At the HSE06 on r²SCAN geometries level, heavily Ge-doped ZnO (P6₃mc) at a doping level of 8.8×10²⁰ cm⁻³ (2.08% of Zn replaced) (neutral dopants in a periodic supercell, lattice constants fixed at the undoped r2SCAN values, 3m site symmetry, without SOC) (remark: this method missed its lab check; the Fermi level is uncertain) shows a Fermi level above the valence band edge of 3.749 eV and a rise of the absorption edge of 1.424 eV. At the DFT (r2SCAN) level, cubic SrTiO3 (Pm-3m) with Nb on 3.7% of the Ti sites (6.2×10²⁰ cm⁻³) (periodic array of neutral dopants, at the undoped r2SCAN lattice, no spin-orbit coupling) (remark: the same calculation in HSE06 missed its lab check; forms that distort the whole host were lower) shows a Fermi level above the valence band edge of 2.445 eV, an optical effective mass of the electrons of 0.701 m_e and a unscreened plasma energy of 1.11 eV. According to HSE06 on r²SCAN geometries, Ce-doped Zn₂SnO₄ (P₄₁₂₂), 12.5% Ce_Zn, 3.1×10²¹ cm⁻³ (charge-neutral periodic doping, site bonded to 4 oxygen atoms, cell fixed to the undoped r2SCAN lattice, no spin-orbit interaction) (remark: this method missed its lab check) has a Fermi level above the valence band edge of 5.080 eV, a rise of the absorption edge of 1.853 eV, an optical effective mass of the electrons of 0.537 m_e and a unscreened plasma energy of 2.81 eV. At the LAK on r²SCAN geometries level, AlAs (F-43m) with Se on 6.25% of the As sites (1.4×10²¹ cm⁻³) (periodic array of neutral dopants, at the undoped r2SCAN lattice, no spin-orbit coupling) (remark: the same calculation in HSE06 missed its lab check) shows a Fermi level above the valence band edge of 2.655 eV, an optical effective mass of the electrons of 0.460 m_e and a unscreened plasma energy of 2.02 eV. According to DFT (r2SCAN), GaSb:S (F-43m, [S] = 1.1×10²¹ cm⁻³, 6.25% of the Sb sublattice) (regular array of uncharged dopant atoms, r2SCAN+rVV10-optimized cell of the undoped host, spin-orbit effects omitted) (remark: the same calculation in HSE06 missed its lab check; the Fermi level is uncertain; the sampled k-points may miss some valleys) has a Fermi level above the valence band edge of 1.027 eV and a rise of the absorption edge of 0.576 eV. According to DFT (r2SCAN), MgZnO2 (Pmc21) with Hf on 3.12% of the Mg sites (6.6×10²⁰ cm⁻³) (ordered alloy, periodic array of neutral dopants, at the undoped r2SCAN lattice, no spin-orbit coupling) (remark: the same calculation in HSE06 missed its lab check; the Fermi level is uncertain) has a Fermi level above the valence band edge of 3.674 eV and a rise of the absorption edge of 1.028 eV.